near-interface V_S–Cl defect in an a-SiO2/ML MoS2 stack, 1.5 Å into the monolayer MoS2 from interface 1 by HSE06+D3(BJ) (remark: one site in one model; this method missed its lab check) → isotropic Mo-95 hyperfine coupling of the atom with the most spin (charge state 0) 73.5 MHz